zinc-blende GaAs in F-43m; HSE06; magnetization M: 0.00 μB per atom
ZnPtS2 in P-3m1, trigonal; r2SCAN+rVV10; magnetization M: 0.00 μB per atom
MgTi3O4 in Pnma, orthorhombic; r2SCAN+U; magnetization M: 0.00 μB per atom
Cr5CoGa3 in P4/nmm, tetragonal; r2SCAN; magnetization M: 0.00 μB per atom
Ti6Cr6SnGe5 in P-62m, hexagonal; r2SCAN; magnetization M: 0.59 μB per atom
Sr4CaSi2 in C2/m, monoclinic; r2SCAN (remark: the magnetic order is undecided); magnetization M: 0.02 μB per atom
Ba3La2Sb4 in P41; r2SCAN; magnetization M: 0.00 μB per atom
Sc4BN5 in P21/c; r2SCAN; magnetization M: 0.00 μB per atom
HfVFe in Imma; r2SCAN+rVV10 (remark: the magnetic order is undecided); magnetization M: 0.17 μB per atom
Fe5Si3 in Pbam; r2SCAN (remark: the magnetic order is undecided); magnetization M: 0.00 μB per atom [measured: Fe5Si3 (D8_8 (Mn5Si3 type), P63/mcm): saturation moment per atom = 0.606 μB (0 K)]
Y2ZnNiSe5 in P1; r2SCAN+rVV10; magnetization M: 0.02 μB per atom
AsSe in C2/m; r2SCAN+rVV10; magnetization M: 0.00 μB per atom
TbFe4Ge2 in P42/mnm, tetragonal; r2SCAN (remark: 4f moments left out); magnetization M: 1.41 μB per atom
BiCuNi2O6 in Ibca; r2SCAN+U+rVV10; magnetization M: 0.20 μB per atom
TiGe in Pnma, orthorhombic; PBEsol; magnetization M: 0.00 μB per atom
CrNi2Ir in Pmma, orthorhombic; r2SCAN; magnetization M: 0.00 μB per atom
Ta2MnB2 in P4/mbm, tetragonal; r2SCAN; magnetization M: 0.00 μB per atom
FeSc2TaS6 in Imma, orthorhombic; r2SCAN+rVV10; magnetization M: 0.00 μB per atom
Mo3Mn2Ru4Zn2Al in I4/mmm; r2SCAN (remark: the magnetic order is undecided); magnetization M: 0.25 μB per atom
CsTi2BiTe in I4mm, tetragonal; r2SCAN; magnetization M: 0.00 μB per atom
CrBi3As in C2/c, monoclinic; r2SCAN+rVV10 (remark: the magnetic order is undecided); magnetization M: 0.00 μB per atom
Rh2NbSn in I4/mmm, tetragonal; r2SCAN (remark: the magnetic order is undecided); magnetization M: 0.14 μB per atom
Bi4As2S3 in P-3m1; HSE06+D3; magnetization M: 0.00 μB per atom
Ca3Zr2As3 in I4/mmm, tetragonal; r2SCAN; magnetization M: 0.00 μB per atom
Sn2SbO6 in P-1, triclinic; r2SCAN+rVV10; magnetization M: 0.00 μB per atom
Ca3IrO5 in P-1, triclinic; r2SCAN (remark: the magnetic order is undecided); magnetization M: 0.11 μB per atom
Sr2MnMoO6 in P21/c, monoclinic; r2SCAN; magnetization M: 0.00 μB per atom
Ca2CuSe3 in P4/nmm; r2SCAN; magnetization M: 0.00 μB per atom
Zn5Mn3O8 in Pm; r2SCAN+U; magnetization M: 0.00 μB per atom
SnWO5 in P21/c, monoclinic; r2SCAN+rVV10; magnetization M: 0.00 μB per atom
YHf3N3 in R3m, rhombohedral; r2SCAN; magnetization M: 0.00 μB per atom
BaSr5As3 in Fmmm, orthorhombic; r2SCAN; magnetization M: 0.00 μB per atom